Simulation summary

Crystal; Symmetry; Functional; Remark; net magnetic moment μ [Bohr magnetons per atom]
tetragonal TiTa6Re5; P4/mmm; r2SCAN+rVV10; -; 0.00
Cr3N; P6322; DFT (PBEsol); -; 0.00
cubic Mo3Zn3N; Fd-3m; DFT (r2SCAN); -; 0.00
tetragonal Nb2Tc; I4/mmm; DFT (r2SCAN); -; 0.00
yttrium ruthenate pyrochlore; -; DFT (r2SCAN); the magnetic order is undecided; 0.00
RbCuO; I4/mmm; DFT (r2SCAN); -; 0.00
orthorhombic Zr2Te; Pnma; DFT (r2SCAN); -; 0.00
triclinic Cu13Ge2; P-1; DFT (r2SCAN); -; 0.00
K2ZnSnTe4; I-42m; r2SCAN+rVV10; -; 0.00
monoclinic AgMnF4; P21/c; DFT (r2SCAN); the magnetic order is undecided; 0.67
Tb2MnIr3; P63/mmc; DFT (r2SCAN); 4f moments left out; 0.00
cubic Y12Ni6Tl; Im-3; DFT (r2SCAN); the magnetic order is undecided; 0.11
Er5Ru19P12; P-62m; DFT (r2SCAN); 4f moments left out; 0.00
tetragonal CaTi4Rh5; P4/mmm; DFT (r2SCAN); -; 0.00
rhombohedral MoPd4; R-3m; r2SCAN+rVV10; -; 0.00
monoclinic Sr3B6O11F2; P21; DFT (r2SCAN); -; 0.00